Computed values

wurtzite mercury sulfide, (101̄0)-oriented surface, 3.6 Å film / GGA-PBEsol / surface energy: 0.17 J/m²
Pb₆S₃SeTe₂ (P2/m), (110)-oriented surface, 7.6 Å film / PET-OMat-S (machine-learned potential) / surface energy: 0.27 J/m²
NbP (I41md), (110) surface, 7.1 Å film / revPBE (remark: doubtful: it includes the strain energy of another functional's geometry) / surface energy: 2.02 J/m²
HgCd₂Mg₂TeSe₄ (C2), (100)-oriented surface, 14.5 Å film / optB88-vdW (remark: doubtful: it includes the strain energy of another functional's geometry) / surface energy: 0.79 J/m²